Calculated properties

When a pair made of an Y dopant on a La site and an Y dopant on a La site in hexagonal La₂O₃ (charge +1, spin 1/2, about Cs symmetry, nucleus: La with 7 O at 2.33 to 2.93 Å, 2.93 Å from the atom with the most spin) is calculated with DD-PBE0 on HSE06 geometries (remark: the isotropic part lacks core polarization), the isotropic ¹³⁹La hyperfine coupling a is -1.38 MHz and the axial ¹³⁹La hyperfine coupling b (A∥ = a + 2b) is 2.34 MHz.
We ran r2SCAN on HSE06 geometries on a pair made of a Mg dopant on a Hf site and a La dopant on a Hf site in HfZrO₄ (space group Pc, no. 7) (polar orthorhombic phase, Hf and Zr in alternate (001) planes, charge 0, spin 1/2, about C1 symmetry, nucleus: La with 8 O at 2.20 to 2.98 Å, part of the defect, 4.46 Å from the atom with the most spin) (remark: a lower, rearranged state exists; the isotropic part lacks core polarization) and found that its isotropic ¹³⁹La hyperfine coupling a is 0.62 MHz and its axial ¹³⁹La hyperfine coupling b (A∥ = a + 2b) is 0.72 MHz.